DFT results

fcc platinum, substitutional silver, 1 in 27 by MACE-MPA-0 (machine-learned potential) => ΔE_sub 0.17 eV
Zn2GaAl3O8 (R-3m), copper incorporated on the zinc sublattice, 1 in 4 by GGA-PBE => ΔE_sub 2.57 eV
zinc-blende cadmium selenide, arsenic incorporated on the selenium sublattice, 1 in 16 by GGA-PBEsol => ΔE_sub 2.00 eV
GaAl5As6 (Pmm2), sulfur incorporated on the arsenic sublattice (site 2 of 4), 1 in 12 by PBE+D3(BJ) (remark: doubtful: it includes the strain energy of another functional's geometry) => ΔE_sub 0.08 eV
Al2S3 (aluminum sulfide) (Cc), chlorine incorporated on the sulfur sublattice (site 3 of 3), 1 in 18 by GGA-PBE => ΔE_sub 1.19 eV
Cd2ZnHgSSe3 (Pm), arsenic incorporated on the selenium sublattice (next to 1 Cd, 2 Hg and 1 Zn), 1 in 12 by PET-OMAD-S+D3(BJ) (machine-learned potential) => ΔE_sub 1.41 eV
In3Ga3P2As4 (P2), nitrogen incorporated on the phosphorus sublattice, 1 in 4 by PBE+D3 (remark: doubtful: it includes the strain energy of another functional's geometry) => ΔE_sub 1.28 eV
MoN (P63/mmc), Sn substituting for Mo (site 2 of 2), 1 in 16 by MACE-MPA-0 (machine-learned potential) => ΔE_sub 3.60 eV
ordered Ge0.25Si0.75O2 (P-4), gallium incorporated on the silicon sublattice (site 2 of 2), 1 in 6 by PET-OMat-S (machine-learned potential) => ΔE_sub 5.56 eV
hawleyite (cadmium sulfide), selenium incorporated on the sulfur sublattice, 1 in 16 by PET-OMAD-S (machine-learned potential) => ΔE_sub 0.16 eV
ZnS (zinc sulfide) (R3m), silver incorporated on the zinc sublattice (site 3 of 4), 1 in 16 by GGA-PBEsol => ΔE_sub 2.28 eV
B4N3P (Cm), silicon incorporated on the boron sublattice (next to 2 N), 1 in 16 by r²SCAN+rVV10 (remark: doubtful: it includes the strain energy of another functional's geometry) => ΔE_sub 4.99 eV
ZrWMo2Si4 (Pmm2), scandium incorporated on the tungsten sublattice, 1 in 4 by GGA-PBE => ΔE_sub -1.12 eV
Al4P2AsSb (Pm), tin incorporated on the arsenic sublattice, 1 in 4 by SevenNet-0 (machine-learned potential) => ΔE_sub 1.62 eV
GaAl7N8 (Cmmm), Pb substituting for Al (site 1 of 4), 1 in 14 by GGA-PBEsol => ΔE_sub 8.77 eV
Ta (tantalum) (Im-3m), substitutional tungsten, 1 in 32 by r²SCAN+rVV10 (remark: doubtful: it includes the strain energy of another functional's geometry) => ΔE_sub -0.19 eV